We ran rev-vdW-DF2 on Al(N(CH3)2)(hfac) adsorbed on Al/Cu-terminated θ-CuAl2(101) (hfac: hexafluoroacetylacetonate) and found that its carbon–nitrogen bond length in the adsorbate is 1.49 Å, its longest Al–O bond in the adsorbed species is 1.85 Å, its longest O–C bond in the adsorbed species is 1.47 Å, its longest C-C bond length in the adsorbate is 1.52 Å and its longest C–F bond in the adsorbed species is 1.37 Å.